Q: What does LC-ωPBE-D3(BJ)/SMD//B3LYP-D4 with no outer waters give for the aqueous conversion of [Pb(C2H5O7P2)(H2O)3]⁻ (roughly square pyramidal, singlet, ligand bound by 2 phosphoryl O, protonated at alcohol O and phosphoryl O) to [Pb(C2H5O7P2)]⁻ (trigonal pyramidal, singlet, ligand bound by 3 phosphoryl O, protonated at alcohol O and phosphoryl O) (balanced by liquid water; ligand, in any protonation state: 1-hydroxyethane-1,1-diphosphonate) (remark: not checked against measurements)?
A: The standard Gibbs energy change at 25 °C is -32.4 kJ/mol.

Task: estimate the HSE06 on r2SCAN geometries result for an O atom (bonded to 3 Ga; 3.62 Å from the defect) at interstitial H (charge -1; as a hydroxyl; nearest metals Ga at 2.3 Å, Ga at 2.5 Å, Ga at 2.7 Å, Ga at 2.8 Å and Ga at 3.0 Å) in Ga$_2$O$_3$ (amorphous) (remark: such values missed their lab check; a learned potential made the glass; metals trap two of the electrons; includes a lasting rearrangement of the glass).
Answer: quadrupole coupling C_Q of ¹⁷O 5.96 MHz